First-principles data

Calculations on an Y-on-Ba substitution in tetragonal barium metatitanate (P4mm) with hybrid DFT (HSE06) (remark: the perfect host is probably unstable at 0 K) yield a distance from the Y atom to its nearest neighbour, O (charge +1) of 2.26 Å, a displacement of the Y atom from the lattice site (charge +1) of 0.58 Å, a distance from the Y atom to its nearest neighbour, O (charge 0) of 2.25 Å and a displacement of the Y atom from the lattice site (charge 0) of 0.57 Å. With DD-RSH-CAM, we obtain for Y on Hf's site in monoclinic HfO2 (P21/c) a distance from the Y atom to its nearest neighbour, O (charge +1) of 2.16 Å, a displacement of the Y atom from the lattice site (charge +1) of 0.19 Å, a distance from the Y atom to its nearest neighbour, O (charge -1) of 2.15 Å and a displacement of the Y atom from the lattice site (charge -1) of 0.04 Å. Calculations on an Y-on-Ti substitution in tetragonal perovskite lead(II) titanate with hybrid DFT (HSE06) (remark: this charge state isn't settled) yield a distance from the Y atom to its nearest neighbour, O (charge +1) of 2.15 Å, a displacement of the Y atom from the lattice site (charge +1) of 0.05 Å, a distance from the Y atom to its nearest neighbour, O (charge -1) of 2.10 Å and a displacement of the Y atom from the lattice site (charge -1) of 0.09 Å. Calculations on an Y-on-Si substitution in hafnium(IV) silicate (HfSiO4) (I4_1/amd) with DD-RSH-CAM (remark: this charge state isn't settled) yield a distance from the Y atom to its nearest neighbour, O (charge -1) of 1.99 Å and a displacement of the Y atom from the lattice site (charge -1) of 0.01 Å. Calculations on an Y-on-Mg substitution in periclase (magnesium monoxide) with DFT (r2SCAN) yield a distance from the Y atom to its nearest neighbour, O (charge +1) of 2.20 Å, a displacement of the Y atom from the lattice site (charge +1) of 0.00 Å, a distance from the Y atom to its nearest neighbour, O (charge 0) of 2.21 Å and a displacement of the Y atom from the lattice site (charge 0) of 0.00 Å. Calculations on an Y-on-Ti substitution in cubic perovskite strontium titanium trioxide with DFT (r2SCAN) yield a distance from the Y atom to its nearest neighbour, O (charge 0) of 2.13 Å, a displacement of the Y atom from the lattice site (charge 0) of 0.06 Å, a distance from the Y atom to its nearest neighbour, O (charge -1) of 2.13 Å and a displacement of the Y atom from the lattice site (charge -1) of 0.01 Å.